| compound | space group | case | functional | remark | result |
|---|---|---|---|---|---|
| Ti4NbGa3 | I4/mmm | - | DFT-HSE06 | doubtful: it includes the strain energy of another functional's geometry | formation energy -0.44 eV/atom |
| Ga2AlB2P5 | Cm | point defect Ge_Ga (site 2 of 2), 1/10 substitution | DFT-PBEsol | - | substitution energy 1.35 eV |
| MgAg2TiS4 | I-4 | - | DFT-PBEsol | - | bulk modulus 65 GPa |
| YRh2PdGa4 | R-3m | neutral Ga-on-Pd antisite, 32-atom cell, from the pure elements | DFT-r2SCAN | - | formation energy 2.10 eV |
| ordered Hf0.5Zr0.5TaSe4 | Cm | point defect I_Se (site 6 of 8), 1/16 substitution | mBEEF | - | density of states within about 0.4 eV of the Fermi level 0.375 states/eV per atom |
| Zr3Mn2Au | P4/mmm | (110) surface, 4.5 Å film | SevenNet-l3i5 (machine-learned potential) | - | surface energy 1.33 J/m2 |
| (0001) tin ditelluride surface | P-3m1 | d_slab = 11.4 Å | MS-PBEl | - | density of states within about 0.2 eV of the Fermi level 0.328 states/eV per atom |
| ordered K0.5Na0.5LiTiCrSe4 | C2/m | - | WC | - | magnetic moment 0.50 μB/atom |